Simulation summary

Calculations on Pd₇AuSb₂ (palladium gold antimonide) [I4/mmm] with r²SCAN yield a mean Bader basin volume (Pd) of 17.5 Å³, a mean Bader basin volume (Au) of 17.9 Å³ and a mean Bader basin volume (Sb) of 18.6 Å³.

Calculations on K₂SnS₄ (potassium tin sulfide) [C2/m] with r²SCAN+rVV10 yield a mean Bader basin volume (K) of 22.4 Å³, a mean Bader basin volume (Sn) of 18.5 Å³ and a mean Bader basin volume (S) of 34.6 Å³.

Calculations on TlBiSe2 [R-3m] with r²SCAN+rVV10 yield a mean Bader basin volume (Tl) of 30.3 Å³, a mean Bader basin volume (Bi) of 24.1 Å³ and a mean Bader basin volume (Se) of 31.8 Å³.

Calculations on Sr₂CaSnS₄ (strontium calcium tin sulfide) [P2/m] with r²SCAN+rVV10 yield a mean Bader basin volume (Sr) of 18.5 Å³, a mean Bader basin volume (Ca) of 13.8 Å³, a mean Bader basin volume (Sn) of 22.8 Å³ and a mean Bader basin volume (S) of 32.7 Å³.

Calculations on Ba₄Zn₄N (barium zinc nitride) [I4/mmm] with r²SCAN yield a mean Bader basin volume (Ba) of 30.2 Å³, a mean Bader basin volume (Zn) of 33.8 Å³ and a mean Bader basin volume (N) of 15.8 Å³.

Calculations on B₂CaFe₂O₇ [R32] with r²SCAN+U yield a mean Bader basin volume (Ca) of 12.2 Å³, a mean Bader basin volume (Fe) of 10.1 Å³, a mean Bader basin volume (B) of 1.7 Å³ and a mean Bader basin volume (O) of 17.2 Å³.

With r²SCAN, we obtain for Sc2Cr2C3 [C2/m] a mean Bader basin volume (Sc) of 10.3 Å³, a mean Bader basin volume (Cr) of 11.2 Å³ and a mean Bader basin volume (C) of 13.3 Å³.

With r²SCAN, we obtain for YMg₂Ga intermetallic [P4/mmm] a mean Bader basin volume (Y) of 18.7 Å³, a mean Bader basin volume (Mg) of 15.6 Å³ and a mean Bader basin volume (Ga) of 39.3 Å³.

With r²SCAN, we obtain for SrPd₂Ge (strontium palladium germanide) [Pnma] a mean Bader basin volume (Sr) of 17.8 Å³, a mean Bader basin volume (Pd) of 21.9 Å³ and a mean Bader basin volume (Ge) of 18.2 Å³.

With r²SCAN, we obtain for Y₃Pd₂Zn intermetallic [P4/mmm] a mean Bader basin volume (Y) of 16.2 Å³, a mean Bader basin volume (Pd) of 28.0 Å³ and a mean Bader basin volume (Zn) of 26.1 Å³.

Calculations on Ba₂MgPd₄Ga₃ intermetallic [P-4m2] with r²SCAN yield a mean Bader basin volume (Ba) of 25.5 Å³, a mean Bader basin volume (Mg) of 7.5 Å³, a mean Bader basin volume (Pd) of 25.8 Å³ and a mean Bader basin volume (Ga) of 18.4 Å³.

With r²SCAN+rVV10, we obtain for Ca8Bi5I [I-4] a mean Bader basin volume (Ca) of 16.0 Å³, a mean Bader basin volume (Bi) of 54.1 Å³ and a mean Bader basin volume (I) of 48.0 Å³.

With r²SCAN+rVV10, we obtain for Ba₂S₂Se₂Ta [I4/mmm] a mean Bader basin volume (Ba) of 26.5 Å³, a mean Bader basin volume (Ta) of 12.8 Å³, a mean Bader basin volume (Se) of 37.5 Å³ and a mean Bader basin volume (S) of 24.0 Å³.

With r²SCAN, we obtain for Mn₃Pd₅Sn₂ intermetallic [R-3m] a mean Bader basin volume (Mn) of 11.6 Å³, a mean Bader basin volume (Pd) of 18.3 Å³ and a mean Bader basin volume (Sn) of 17.0 Å³.

Calculations on GaLi₄O₆Sb [C2] with r²SCAN yield a mean Bader basin volume (Li) of 3.0 Å³, a mean Bader basin volume (Ga) of 6.9 Å³, a mean Bader basin volume (Sb) of 8.7 Å³ and a mean Bader basin volume (O) of 13.7 Å³.

With r²SCAN, we obtain for La₂TiRh₃Ge₄ (lanthanum titanium rhodium germanide) [P-4m2] a mean Bader basin volume (La) of 21.2 Å³, a mean Bader basin volume (Ti) of 12.0 Å³, a mean Bader basin volume (Rh) of 21.0 Å³ and a mean Bader basin volume (Ge) of 18.6 Å³.

Calculations on MnIr₃Zn₂ intermetallic [Cmmm] with r²SCAN yield a mean Bader basin volume (Mn) of 9.0 Å³, a mean Bader basin volume (Ir) of 17.7 Å³ and a mean Bader basin volume (Zn) of 9.6 Å³.

With r²SCAN+rVV10, we obtain for Ba₂NiRh intermetallic [R3m] a mean Bader basin volume (Ba) of 43.2 Å³, a mean Bader basin volume (Ni) of 19.1 Å³ and a mean Bader basin volume (Rh) of 25.9 Å³.

Calculations on LaFeCoGe₂ (lanthanum iron cobalt germanide) [I-4m2] with r²SCAN yield a mean Bader basin volume (La) of 21.3 Å³, a mean Bader basin volume (Fe) of 13.8 Å³, a mean Bader basin volume (Co) of 14.4 Å³ and a mean Bader basin volume (Ge) of 20.0 Å³.

With r²SCAN, we obtain for Sr₂RhPd₄Sb₃ (strontium rhodium palladium antimonide) [P-4m2] a mean Bader basin volume (Sr) of 18.8 Å³, a mean Bader basin volume (Rh) of 21.3 Å³, a mean Bader basin volume (Pd) of 21.6 Å³ and a mean Bader basin volume (Sb) of 25.0 Å³.

Calculations on C₄H₈Br₂N₄ [P2₁/c] with r²SCAN+rVV10 yield a mean Bader basin volume (C) of 8.7 Å³, a mean Bader basin volume (H) of 4.9 Å³, a mean Bader basin volume (N) of 13.2 Å³ and a mean Bader basin volume (Br) of 38.4 Å³.

Calculations on Y₇ScO₁₂ (yttrium scandium oxide) [C2/c] with r²SCAN yield a mean Bader basin volume (Y) of 12.9 Å³, a mean Bader basin volume (Sc) of 8.9 Å³ and a mean Bader basin volume (O) of 16.0 Å³.

With r²SCAN+rVV10, we obtain for C₁₄H₂F₁₀N₂O₂ [P2₁/c] a mean Bader basin volume (C) of 7.6 Å³, a mean Bader basin volume (H) of 2.3 Å³, a mean Bader basin volume (O) of 16.1 Å³, a mean Bader basin volume (N) of 13.2 Å³ and a mean Bader basin volume (F) of 14.8 Å³.

Calculations on KPt₄Ge₄ (potassium platinum germanide) [I422] with r²SCAN yield a mean Bader basin volume (K) of 20.2 Å³, a mean Bader basin volume (Pt) of 24.9 Å³ and a mean Bader basin volume (Ge) of 14.6 Å³.